compound  method  remark  result
BaTiO3 (210) [P4mm] on top of CsBr (110) [Pm-3m]  r²SCAN+rVV10  -  work of separation 0.63 J/m²; shortest distance across 2.51 Å
Al0.25Ga0.75As0.8125P0.1875–In0.3125Al0.375Ga0.3125As0.8125P0.1875 heterointerface, coherently strained to (110)-oriented GaAs  HSE06 + spin-orbit coupling  -  electron barrier from the first layer into the second -0.055 eV; hole barrier from the first layer into the second -0.031 eV; computed first layer's gap 1.742 eV; computed second layer's gap 1.655 eV
I-42d MgGeAs2(001) on I-42d CuAlTe2(001), fit 2  HSE  not checked against measurements  valence offset (film less substrate) -0.56 eV; conduction offset (film less substrate) -1.15 eV
bilayer LaBr2  r²SCAN+rVV10  this method failed a lab check: normal stiffness  normal stiffness 37.8 GPa/nm
YGe (001) [Cmcm] on top of AlGa3N4 (010) [Cm] [wurtzite (11-20)]  r²SCAN+rVV10  this method failed a lab check: work of separation  work of separation 1.56 J/m²
NiGe on Cd2SeTe (110)  r²SCAN  -  interface energy 1.07 J/m²
AgGaS2 (103) [I-42d] on CuGaSe2 (103) [I-42d], fit 2  r²SCAN+rVV10  not checked against measurements  valence offset (film less substrate) -0.87 eV; conduction offset (film less substrate) 0.14 eV
Ir (111)/ScN (001) stack  r²SCAN+rVV10  -  spacing 2.32 Å